Calculated properties

When C2H6Zn (P21/c) (at p = 8 GPa) is calculated with HSE06+D3, the calculated minimum vertical band gap is 5.658 eV. We ran PET-OMat-S+D3(BJ) (machine-learned potential) on C8H12O4 (P-1) (at p = 4 GPa) (remark: without LO-TO splitting) and found that its ω_max(Γ) is 3468 1/cm. We ran OFR2 on FeCaSrMgO6 (F-43m) and found that its average volume per atom is 12 Å3/atom. We ran PBEsol+DMFT on CuY2O4 (I4/mmm) and found that its max. long-lived d moment (PM state) is 0.226 Bohr magnetons, its largest instantaneous d-electron local moment is 0.795 Bohr magnetons and its quasiparticle mass enhancement factor m*/mb is 2.034.